Simulation summary

pristine AlN (10$\bar{1}$0) facet, surface N atom (bonded to 3 Al, and to Hf of the adsorbate; 0.2 Å above the adsorbate-free surface's top heavy atom; one of 2 alike) beside reacted HfCp(NMe2)3 (split into C9H17HfN2 (on Al and N) and C2H6N (on Al)), areal coverage of 0.59 per square nanometer by r²SCAN+rVV10 (remark: other products may be lower) → shortest N–Al bond length 1.86 Å, N-Al bond length (max) 1.97 Å, r(N_surf–Hf_ads) 2.23 Å